formula  symmetry  case  theory  result
triclinic CuC₂NH₂Br  P1̄  -  r²SCAN+rVV10  calculated band gap Eg 1.03 eV
tetragonal Co₃RuAl₄  P4/mmm  -  r2SCAN  Vzz at the Ru nucleus 2.38 ×10²¹ V/m²; (Vxx − Vyy)/Vzz at the Ru site 0.91; Ru quadrupolar coupling magnitude 26.5 MHz; highest ν_NQR(Ru) 7.12 MHz
trigonal AgBiCoF₆  P3̄1c  -  r²SCAN+U  mh (∥ ab) 8.1 m_e; hole eff. mass (c direction) 8.6 m_e
trigonal Ti₂Pd₃In  P3̄m1  -  r2SCAN  N(EF) 0.87 per eV per atom
monoclinic C₄H₁₆B₁₀  C2/c  -  r²SCAN+rVV10  E_above_hull 2 meV/atom; cohesive energy 4.55 eV/atom; density 1.14 g/cm3
monoclinic Sr₃Ge₂As₄  P2₁/c  -  r²SCAN+rVV10  average Sr Bader charge 1.44 e; average Ge Bader charge 0.36 e; average As Bader charge -1.26 e
hexagonal Hf₄AuC₃  P6₃/mmc  -  r2SCAN  average Bader volume of Hf 12.0 Å3; average Bader volume of Au 25.7 Å3; average Bader volume of C 14.0 Å3
tetragonal CaAl₆  P4/nbm  -  r2SCAN  average Bader volume of Ca 14.3 Å3; average Bader volume of Al 20.8 Å3
LaNiCuGaSn  P4/nmm  -  r2SCAN  E_f -0.52 eV/atom
TlGdZnS3  Cmcm  -  r²SCAN+rVV10  electron density-of-states effective mass 2.9 m_e; effective density of states for electrons at room temperature 1.3e+20 per cm³; energy offset of the next same-spin conduction band 0.00 eV; mh 1.0 m_e; hole DOS effective mass 1.4 m_e; valence band effective density of states Nv at room temperature 4.3e+19 per cm³
tetragonal MgRhGe  P4/nmm  -  r2SCAN  lightness (L*) 76; a* (CIELAB colour) 0.00; b* (CIELAB color) 2; CIELAB chroma C* 2
CoPa2MoO8  I-4  -  r²SCAN+U  unsigned on-site spin magnetic moment (Co, w/ SOC) 2.60 Bohr magnetons; unsigned on-site spin magnetic moment (Mo, w/ SOC) 1.07 Bohr magnetons; spin contribution to the total magnetic moment with SOC 1.00 μB per formula unit
orthorhombic ordered Hf₀.₅Ti₀.₅Pt  Amm2  -  r2SCAN  shortest Hf–Pt bond length 2.66 Å; shortest Ti–Pt bond length 2.69 Å
Li5AlCl8  Cmmm  -  r2SCAN  Vzz at the Al nucleus 0.36 ×10²¹ V/m²; (Vxx − Vyy)/Vzz at the Al site 0.16; Al quadrupolar coupling magnitude 1.29 MHz; highest ν_NQR(Al) 0.384 MHz
orthorhombic La₄RuPd₃  Pmm2  -  r2SCAN  volume 25.0 Å³/atom
monoclinic La₆SnAs₂Se₃  C2/m  -  r²SCAN+rVV10  Vzz at the Sn nucleus -0.97 ×10²¹ V/m²; (Vxx − Vyy)/Vzz at the Sn site 0.39; Vzz at the As nucleus 1.39 ×10²¹ V/m²; (Vxx − Vyy)/Vzz at the As site 0.40; As quadrupolar coupling magnitude 10.5 MHz; highest ν_NQR(As) 5.38 MHz
MgPd4Zn  C2/m  -  r2SCAN  E_f -0.50 eV/atom
tetragonal LaCuOSe  P4/nmm  -  r2SCAN  effective mass of electrons in the (001) plane 0.43 m_e; electron effective mass along c 3.7 m_e
trigonal ordered Cs₁.₅K₀.₅CoCl₄  P3̄m1  -  r²SCAN+U+rVV10  E_above_hull 38 meV/atom; density 3.05 g/cm3
monoclinic FrRbAt₂O₆  Pm  -  r2SCAN  valence-band separation Ev1 − Ev2 0.59 eV
tetragonal Ti₂MnB₂  P4/mbm  -  r2SCAN  ħω_p 3.31 eV; Fermi velocity vF (rms) 4.16 ×10⁵ m/s; figure of merit ρ0λ 19.3 ×10⁻¹⁶ Ω m²; lowest Drude plasma frequency 2.52 eV; largest principal plasma frequency 4.48 eV; resistivity–mean free path product along the best axis 10.5 ×10⁻¹⁶ Ω m²
CaY5Al3  P63/mcm  -  r2SCAN  magnetization M 0.00 μ_B/atom
orthorhombic Mo₂RhIr₅  Amm2  193Ir Mössbauer spectrum  r2SCAN  mean isomer shift δ with respect to metallic iridium 0.61 mm/s
tetragonal MnFeAlSi  I4̄m2  -  r2SCAN  magnetization M 0.00 μ_B/atom
monoclinic Ac₂SbH₃  C2/m  121Sb Mössbauer spectrum  r2SCAN  Sb Mössbauer isomer shift with respect to InSb 1.29 mm/s; quadrupole coupling eQV_zz at the Sb site -2.16 mm/s; Vzz at the Sb nucleus 4.92 ×10²¹ V/m²; (Vxx − Vyy)/Vzz at the Sb site 0.23
monoclinic Na₂NpPuCl₈  P2/m  -  r²SCAN+U  E_f -2.29 eV/atom
orthorhombic La₃Ru₂Ga₇  Cmmm  -  r2SCAN  ε′(633 nm) 8.1; ε″(633 nm) 20
orthorhombic BaNi₂Si  Pmmn  -  r2SCAN  spectral width of the hyperbolic regime 0.13 eV; mean imaginary dielectric constant ε₂ due to interband transitions at wavelengths of 800 to 2500 nm 21
FeNpI6  P-31m  -  HSE06  calculated direct gap Eg^dir 1.83 eV
monoclinic Fe₃(HPO₄)₄·4H₂O  P2₁/c  -  r²SCAN+U  Fe 3d orbital occupancy per atom 5.8; occupied Fe 3d band center relative to the valence band maximum -5.76 eV; H 1s orbital occupancy per atom 0.4; occupied H 1s band center relative to the valence band maximum -8.67 eV; P 3p orbital occupancy per atom 1.1; occupied P 3p band center relative to the valence band maximum -6.74 eV
hexagonal SnBr₂  P6₃/m  -  r²SCAN+rVV10  average Sn Bader charge 1.19 e; average Br Bader charge -0.60 e
orthorhombic VMnP  Pnma  -  r2SCAN  Mn quadrupolar coupling magnitude 14.5 MHz; highest ν_NQR(Mn) 3.94 MHz; Vzz at the P nucleus 1.74 ×10²¹ V/m²; (Vxx − Vyy)/Vzz at the P site 0.08